Task: estimate the LDA result for CsCl-type NiAl (at 4.5 GPa) (remark: without LO-TO splitting).
Answer: highest-frequency Γ mode without LO–TO splitting 323 cm⁻¹

Q: What does PBEsol give for sapphire (Al2O3) (at 9 GPa)?
A: The a-axis lattice constant is 4.722 Å, the c lattice constant is 12.86 Å, the D_calc is 4.092 g/cm^3, the mean nearest-neighbor separation is 1.840 Å, the shortest O–neighbor distance in the first coordination shell is 1.840 Å and the longest O bond length in the first coordination shell is 1.952 Å.
Experiment gives Al2O3 (α (corundum), R-3c) at ambient pressure a density of 3.97 g/cm³ (298 K). Experiment gives Al2O3 (α, R-3c) at ambient pressure a = 4.758, c = 12.991 Å.

Q: What does HSE06 give for a sheet of VS2 (+3% biaxial strain in its plane)?
A: The computed energy gap is 0.50 eV.

Task: estimate the PBEsol result for Mg2TiB6 (Cmmm).
Answer: mean atomic volume 9.0 Å^3/atom

Task: estimate the PET-OMat-S (machine-learned potential) result for Yb (Fm-3m).
Answer: structural energy difference ΔE relative to the bcc phase -81.69 meV/atom

Task: estimate the PET-OMAD-S (machine-learned potential) result for CaBe2Sb2 (P-3m1) (remark: without LO-TO splitting).
Answer: highest-frequency Γ mode without LO–TO splitting 402 cm⁻¹

Q: What does PBE give for Cd2SSe (P3m1)?
A: The mean atomic volume is 28.0 Å^3/atom.

Task: estimate the PET-OMAD-S (machine-learned potential) result for zinc-blende AlP (F-43m) (+2.25% shear strain between [110] and [001]).
Answer: strain energy per atom 1.866 meV/atom and shear stress 1.274 GPa

Task: estimate the SevenNet-0 (machine-learned potential) result for CoHgPb4 (I422).
Answer: E_form 0.21 eV/atom

Task: estimate the PBEsol result for TaNbP2 (Pc) (-2% biaxial strain in the (001) plane).
Answer: a-axis lattice constant 4.594 Å, b-axis length 4.594 Å, c lattice constant 6.192 Å, D_calc 9.189 g/cm^3, mean nearest-neighbor separation 2.493 Å and shortest Ta–neighbor distance in the first coordination shell 2.492 Å

Q: What does r²SCAN give for GeCSi2O8 (P3)?
A: The computed minimum direct band gap is 4.715 eV.

Task: estimate the r²SCAN result for Ir2GeSi (Pmn21) (-2% uniaxial strain along [100]).
Answer: DOS near EF (about ±0.2 eV) 0.398 states/eV per atom

Q: What does PBEsol give for PbTiO2Se (P4mm)?
A: The computed energy gap is 0.92 eV.

Task: estimate the PBE result for 14H-SiC (+1.5% biaxial strain in the (10-10) plane, other dimensions held).
Answer: direction-averaged in-plane stress σip (positive for tension) 7.881 GPa

Q: What does PBEsol give for fcc Ca (Fm-3m)?
A: The D_calc is 1.636 g/cm^3, the mean nearest-neighbor separation is 3.860 Å, the a-axis lattice constant is 5.459 Å and the average distance from the Ca site to its 12 nearest neighbors is 3.860 Å.
In the lab, it shows a density of 1.55 g/cm³ (α, 300 K) and a = 5.588 Å (fcc).

Q: What does CHGNet 0.3.0 (machine-learned potential) give for ReMoO6 (P4/mmm) (+2% biaxial strain in the (001) plane, other dimensions held)?
A: The strain energy per atom is 13.94 meV/atom and the direction-averaged in-plane stress σip (positive for tension) is 7.854 GPa.

Q: What does r2SCAN+rVV10 give for WMoS4 (P-6m2)?
A: The E_form is -1.02 eV/atom.

Task: estimate the PBE0 result for ScHO2 (R-3m).
Answer: computed minimum direct band gap 7.015 eV

Q: What does PBE+U give for EuFe4B4 (P4_2/n)?
A: The E_form is -0.32 eV/atom.

Q: What does r²SCAN give for Li3Hg (Fm-3m)?
A: The computed energy gap is 0.00 eV.

Q: What does LDA give for rock-salt TiN (Fm-3m) (-1.5% biaxial strain in the (001) plane)?
A: The D_calc is 5.777 g/cm^3, the mean nearest-neighbor separation is 2.057 Å, the shortest N–neighbor distance in the first coordination shell is 2.057 Å, the longest N bond length in the first coordination shell is 2.101 Å and the (001) out-of-plane strain is 0.605 %.
Measurements on unstrained TiN (face-centred cubic, Fm-3m) find a density of 5.4 g/cm³ (298 K).

Task: estimate the PBEsol result for wurtzite MgO (P6_3mc) (on the lattice of ZnO).
Answer: computed minimum direct band gap 3.575 eV
In experiments on unstrained MgO (magnesia, Fm-3m), the band gap is 7.8 eV.

Q: What does PBE give for MgGeN2 (P3m1) (remark: doubtful)?
A: The shortest Ge–neighbor distance in the first coordination shell is 1.786 Å and the longest Ge bond length in the first coordination shell is 1.786 Å.

Task: estimate the PBEsol result for LiAuSn2 (P-3m1) (-1% uniaxial strain along [0001]).
Answer: computed energy gap 0.00 eV